r2SCAN-D4//ωB97X-D3(BJ) gives gaseous InClI (name: chloroiodoindium) (remark: not checked against measurements) a vertical ionization energy of 8.59 eV, an adiabatic ionization energy of 7.83 eV and an adiabatic electron affinity of 3.18 eV.
PBE0-D3(BJ)//ωB97X-D3(BJ) gives gaseous Hf(NH2)3(NMe2) (name: triamido(dimethylamido)hafnium) (remark: not checked against measurements) a vertical ionization energy of 7.79 eV and an adiabatic ionization energy of 7.02 eV.
B2GP-PLYP-D3(BJ)//ωB97X-D3(BJ) predicts that gaseous FeBr2 (name: iron dibromide) (remark: not checked against measurements) has a vertical ionization energy of 9.99 eV and an adiabatic ionization energy of 9.84 eV.
PBE0-D3(BJ)//ωB97X-D3(BJ) predicts that gaseous nPrSH (name: 1-propanethiol) has a vertical ionization energy of 9.05 eV and an adiabatic ionization energy of 8.95 eV.
CCSD(T)//ωB97X-D3(BJ) predicts that gaseous Hf(SH) (name: (sulfanyl)hafnium) (remark: not checked against measurements; the neutral has a lower form) has a vertical ionization energy of 6.83 eV, an adiabatic ionization energy of 6.75 eV, a vertical electron affinity (VEA) of 0.55 eV and an adiabatic electron affinity EA_ad (anion undergoes rearrangement) of 2.94 eV.
ωB97M-V//ωB97X-D3(BJ) gives gaseous CH2ClBr (name: bromochloromethane) a vertical ionization energy of 10.70 eV and an adiabatic ionization energy of 10.44 eV.
ωB97M-V//ωB97X-D3(BJ) predicts that gaseous Hf(NMe2)2 (name: bis(dimethylamido)hafnium) (remark: not checked against measurements) has a vertical ionization energy of 6.07 eV and an adiabatic ionization energy of 5.87 eV.
ωB97M-V//ωB97X-D3(BJ) gives gaseous MoCl2(PMe3) (name: dichloro(trimethylphosphine)molybdenum) (remark: not checked against measurements) a vertical ionization energy of 7.39 eV, an adiabatic ionization energy of 6.90 eV and a vertical electron affinity (VEA) of 0.60 eV.
ωB97M-V//ωB97X-D3(BJ) gives gaseous MoOF3 (name: trifluorooxomolybdenum) (remark: not checked against measurements) a vertical ionization energy of 9.92 eV, an adiabatic ionization energy of 9.24 eV, a vertical electron affinity (VEA) of 1.50 eV, an adiabatic electron affinity of 2.38 eV and an anion VDE of 3.18 eV.
PBE0-D3(BJ)//ωB97X-D3(BJ) gives gaseous RuCl3(NH2) (name: amidotrichlororuthenium) (remark: not checked against measurements) a vertical ionization energy of 8.91 eV, an adiabatic ionization energy of 8.77 eV and a vertical electron affinity (VEA) of 2.15 eV.
B2GP-PLYP-D3(BJ)//ωB97X-D3(BJ) predicts that gaseous S(NH2)2 (name: diamidosulfur) (remark: not checked against measurements) has a vertical ionization energy of 9.09 eV and an adiabatic ionization energy of 8.00 eV.
r2SCAN-D4//ωB97X-D3(BJ) predicts that gaseous SiN (name: silicon mononitride) (remark: not checked against measurements) has a vertical ionization energy of 10.30 eV, a vertical electron affinity (VEA) of 2.80 eV and an anion VDE of 2.77 eV.